{"compound": "orthorhombic FeSr2O3", "space_group": "Immm, no. 71", "method": "r2SCAN+rVV10", "volume [Å³/atom]": 14.8}
{"compound": "orthorhombic TaHf2Ge6", "space_group": "C222, no. 21", "system": "V_Hf^{0} center, 36-atom simulation cell, with respect to the elemental phases", "method": "DFT-HSE06", "remark": "doubtful: it includes the strain energy of another functional's geometry", "E_form [eV]": 3.82}
{"compound": "Mg4NiAu2", "space_group": "R-3m", "system": "(10-10) surface, 6.4 Å film", "method": "DFT-HSE06", "density of states within about 0.2 eV of the Fermi energy [states/eV per atom]": 0.341}
{"compound": "WMoS3Se", "space_group": "Imm2", "system": "neutral Mo vacancy (site 2 of 2), 24-atom cell", "method": "r2SCAN+D3(BJ)-ATM", "remark": "doubtful: the moment doesn't fit the electron count, so bands are partly filled on this k-mesh", "total spin moment per cell [μ_B]": 2.718, "highest spin moment of any atom [μ_B]": 0.254}
{"compound": "Li2SnS3", "space_group": "Cc", "method": "DFT-PBEsol", "directionally averaged hole effective mass (harmonic mean) [m0]": 0.726}
{"compound": "monoclinic Mo2WS5Te", "space_group": "Cm, no. 8", "method": "rVV10", "directionally averaged hole effective mass (harmonic mean) [m0]": 0.879, "Hill-averaged shear modulus GH [GPa]": 31.32, "Hill-averaged Young's modulus [GPa]": 78.24, "isotropic Poisson ratio (VRH)": 0.249}
{"compound": "Zn2AuLa3", "system": "(110)-oriented film, around 8 angstroms thick, outermost gold swapped out for copper", "method": "DFT-r2SCAN", "density of states within about 0.2 eV of the Fermi energy [states/eV per atom]": 0.999}
{"compound": "monoclinic PuK2Cl6", "space_group": "C2/m, no. 12", "system": "(110)-oriented surface, thickness t = 11.7 Å", "method": "MACE-MPA-0 (machine-learned potential)", "specific surface energy [J m-2]": 0.00}
{"compound": "tetragonal CaCs2I4", "space_group": "I4/mmm, no. 139", "system": "(100)-oriented surface, thickness t = 15.1 Å", "method": "HISS", "remark": "doubtful: it includes the strain energy of another functional's geometry", "specific surface energy [J m-2]": 0.11}
{"compound": "CuAg8", "system": "(001)-oriented film, ≈11-Å-thick layer, film plane {311} in the underlying cubic frame", "method": "DFT-r2SCAN", "workfunction [eV]": 4.22}
{"compound": "AlB2N2P", "space_group": "I-4m2", "system": "(100) surface, 8.9 Å film", "method": "HISS", "remark": "doubtful: it includes the strain energy of another functional's geometry", "specific surface energy [J m-2]": 1.52}
{"compound": "orthorhombic Ca2SiS4", "space_group": "Fddd, no. 70", "system": "Y_Ca center, 1/8 substitution", "method": "DFT (LDA)", "remark": "doubtful: it includes the strain energy of another functional's geometry", "energy of substitution [eV]": 0.89}
{"compound": "orthorhombic TiHfSiGeO8", "space_group": "Imm2, no. 44", "method": "DFT-PBEsol", "volume [Å³/atom]": 10.1}
{"compound": "Cs2TeCl4Br2", "space_group": "I4/mmm", "system": "(100) surface, 3.8 Å film", "method": "r2SCAN+D4", "EA [eV]": 3.55}
{"compound": "rhombohedral MgCN2", "space_group": "R-3m, no. 166", "system": "(11-20)-oriented surface, thickness t = 4.9 Å", "method": "SCAN", "IP [eV]": 5.31}
{"compound": "LaPdCd", "space_group": "P-62m", "system": "(10-10) surface, 13.2 Å film", "method": "DFT-PBEsol", "specific surface energy [J m-2]": 1.19}
{"compound": "Pd8AgGa2", "space_group": "C2/m", "system": "(110) surface, 3.8 Å film", "method": "DFT-r2SCAN", "workfunction [eV]": 4.85}
{"compound": "monoclinic Sn7Co2La3", "space_group": "P2/m, no. 10", "system": "O_i^{0} center, supercell of 24 atoms", "method": "DFT-HSE06", "density of states within about 0.4 eV of the Fermi energy [states/eV per atom]": 0.437}
{"compound": "orthorhombic Mo8WTa3", "space_group": "Immm, no. 71", "system": "(001)-oriented surface, thickness t = 4.8 Å", "method": "DFT-PBEsol", "specific surface energy [J m-2]": 3.87}
{"compound": "rhombohedral Ga6Y2La", "space_group": "R-3m, no. 166", "method": "AM05", "remark": "doubtful: it includes the strain energy of another functional's geometry", "formation energy per atom [eV per atom]": -0.70}
{"compound": "D019 Co3W", "space_group": "P63/mmc, no. 194", "system": "In_W center, 1/6 substitution", "method": "PBEsol+DMFT", "maximum long-time d-shell magnetic moment in the paramagnetic phase [μ_B]": 0.240, "highest instantaneous on-site magnetic moment of the d electrons [μ_B]": 1.462}
{"compound": "orthorhombic Hg2ZnCo3Zr3", "space_group": "Amm2, no. 38", "method": "PBEsol+DMFT", "maximum long-time d-shell magnetic moment in the paramagnetic phase [μ_B]": 0.378, "highest instantaneous on-site magnetic moment of the d electrons [μ_B]": 1.430, "quasiparticle mass renormalization": 1.352}
{"compound": "RbHgTlCl6", "space_group": "P312", "method": "DFT-HSE06", "CBM effective mass [m0]": 0.79}
{"compound": "Cu2GeO3", "space_group": "Cc", "system": "(010) surface, 15.9 Å film", "method": "vdW-DF2", "remark": "doubtful: it includes the strain energy of another functional's geometry", "specific surface energy [J m-2]": 0.78}
{"compound": "tetragonal AgPdRb2F6", "space_group": "I4/mmm, no. 139", "system": "Ag_i^{0} center, 30-atom simulation cell, with respect to the elemental phases", "method": "PET-MAD-S 1.6 (machine-learned potential)", "E_form [eV]": 2.22}
{"compound": "ordered InP0.75As0.25", "system": "(11-20)-oriented film, approximately 10 Å thick, {110} in cubic notation, with antimony replacing the outermost arsenic", "method": "HSEsol", "EA [eV]": 3.99}
{"compound": "tetragonal SnGeSi", "space_group": "I-4m2, no. 119", "method": "DFT-HSE06", "computed width of the largest electronic gap close to EF [eV]": 0.755, "computed gap between the highest occupied and lowest unoccupied levels [eV]": 0.755}
{"compound": "tetragonal In2Pd4La", "space_group": "I4/mmm, no. 139", "method": "MACE-MPA-0 (machine-learned potential)", "volume [Å³/atom]": 19.9}
{"compound": "monoclinic Ta3SiGe5", "space_group": "C2, no. 5", "method": "DFT-r2SCAN", "mean interatomic distance between silicon and its 14 nearest neighbouring atoms [Å]": 2.925, "mean interatomic distance between germanium and its 14 nearest neighbouring atoms [Å]": 2.933}
{"compound": "beta-SrCN2", "space_group": "R-3m, no. 166", "system": "(10-10)-oriented surface, thickness t = 6.8 Å", "method": "TASK", "computed band-gap energy [eV]": 3.88}
{"compound": "trigonal Cd3Mg3Se4Te2", "space_group": "P3m1, no. 156", "system": "Bi_Te center (next to 4 Cd), 1/8 substitution", "method": "DFT-r2SCAN", "energy of substitution [eV]": 1.91}
{"compound": "triclinic Tl2GeS3", "space_group": "P-1, no. 2", "method": "vdW-DF3-opt1", "computed width of the largest electronic gap close to EF [eV]": 1.247, "computed gap between the highest occupied and lowest unoccupied levels [eV]": 1.247, "experimental value": "band gap 2.3 eV"}